Calculated properties

Calculations on a two-dimensional crystal of WSSe (R3m) (3 layers) with LDA (remark: doubtful) yield a valence band maximum below the vacuum level of 4.08 eV.

Calculations on the (100) theta-Al2O3 surface (11.6 Å film) with GGA-PBE yield a valence band maximum below the vacuum level of 6.93 eV.

Calculations on a sheet of Bi5SbSeTe8 (Cm) (2 layers) with PBE+D3(BJ) yield a valence band maximum below the vacuum level of 4.92 eV.

With HSE06@PBE, we obtain for the (11-20) In3P2As surface (P3m1) (6.4 Å film) a valence band maximum below the vacuum level of 5.50 eV.

Calculations on the (11-20) ordered Cd0.5Hg0.5Se0.5Te0.5 surface (P3m1) (4.5 Å film) with r²SCAN yield a valence band maximum below the vacuum level of 5.74 eV.

Calculations on the (10-10) wurtzite Si0.5Ge0.5 surface (P63mc) (16.9 Å film, hydrogen-capped) with HSE06@PBE yield a valence band maximum below the vacuum level of 4.60 eV.

Calculations on the (0001) surface of ilmenite-type MgSnO3 (R-3) (4.7 Å film) with HSE06@PBE yield a valence band maximum below the vacuum level of 6.90 eV.

With LDA, we obtain for a two-dimensional crystal of 4H-SnS2 (P63mc) (4 layers) (remark: doubtful) a valence band maximum below the vacuum level of 6.76 eV. As measured, SnS2 (P-3m1) has an ionisation energy of 6.44 eV (single crystal, 300 K, slight surface contamination, possible band bending, XPS).

Calculations on a two-dimensional crystal of CuCl (P42/ncm) (3 layers) with PBE+D3(BJ) yield a valence band maximum below the vacuum level of 5.76 eV.

With GGA-PBE, we obtain for the (010) ordered Hf0.75Ti0.25O2 surface (Immm) (10.1 Å film) a valence band maximum below the vacuum level of 7.17 eV.

With PBE+D3(BJ), we obtain for a two-dimensional crystal of SnPtS4 (C2/m) (1 layer) a valence band maximum below the vacuum level of 6.06 eV.

Calculations on the (110) surface of SnSeS (Imma) (5.4 Å film) with r²SCAN yield a valence band maximum below the vacuum level of 5.94 eV.

Calculations on the (110) half-Heusler ScNiSb surface (4.3 Å film) with GGA-PBEsol yield a valence band maximum below the vacuum level of 3.89 eV.

With PBE+D3(BJ), we obtain for a sheet of GaAlTe2 (P3m1) (1 layer) (remark: doubtful) a valence band maximum below the vacuum level of 5.51 eV.

With HSEsol, we obtain for a sheet of PdS2 a valence band maximum below the vacuum level of 6.33 eV.

Calculations on a sheet of PtS2 (P-3m1) (2 layers) with LDA yield a valence band maximum below the vacuum level of 5.60 eV.

Calculations on the (010) ordered Sn0.5Si0.5O2 surface (Cmmm) (9.7 Å film) with PBE+D3 yield a valence band maximum below the vacuum level of 6.97 eV.

Calculations on the (010) In3PAsSb surface (Cm) (8.7 Å film) with SCAN yield a valence band maximum below the vacuum level of 5.05 eV.

With r²SCAN, we obtain for the (11-20) surface of Cs2O (R-3m) (8.5 Å film) a valence band maximum below the vacuum level of 1.91 eV.

With optB88-vdW, we obtain for a two-dimensional crystal of 1T-HfS2 (P-3m1) (4 layers) a valence band maximum below the vacuum level of 6.55 eV.

With LDA, we obtain for the (010) surface of MgCd3O4 (Amm2) (8.6 Å film) a valence band maximum below the vacuum level of 5.68 eV.

With r²SCAN, we obtain for the (100) surface of gamma-P3N5 (Imm2) (5.2 Å film) a valence band maximum below the vacuum level of 6.97 eV.

Calculations on a two-dimensional crystal of GaTe with GGA-PBEsol yield a valence band maximum below the vacuum level of 5.32 eV.

With HSE, we obtain for a two-dimensional crystal of MoSSe (remark: doubtful) a valence band maximum below the vacuum level of 5.75 eV.

With GGA-PBEsol, we obtain for the (11-20) ordered Cd0.8Hg0.2Te surface (R3m) (6.9 Å film) a valence band maximum below the vacuum level of 5.17 eV.

With GGA-PBE, we obtain for the (11-20) Ge3C surface (P3m1) (7.1 Å film) a valence band maximum below the vacuum level of 4.35 eV.

Calculations on the (11-20) surface of ZrSiC2 (R3m) (9.9 Å film) with GGA-PBEsol yield a valence band maximum below the vacuum level of 3.65 eV.

Calculations on a two-dimensional crystal of In5GaTe2Se4 (Cm) (2 layers) with PBE+D3(BJ) (remark: doubtful) yield a valence band maximum below the vacuum level of 5.50 eV.

With r²SCAN, we obtain for the (10-10) 2H-SiC surface (10.7 Å film, hydrogen-capped) a valence band maximum below the vacuum level of 5.16 eV.

With GGA-PBE, we obtain for the (100) In3Cu5O4 surface (P2) (4.5 Å film) a valence band maximum below the vacuum level of 4.25 eV.

Calculations on the (11-20) surface of AlGa2As3 (P3m1) (8.0 Å film) with LDA yield a valence band maximum below the vacuum level of 5.16 eV.

With GGA-PBEsol, we obtain for the (110) K2NaAlF6 surface (Fm-3m) (5.7 Å film) a valence band maximum below the vacuum level of 7.34 eV.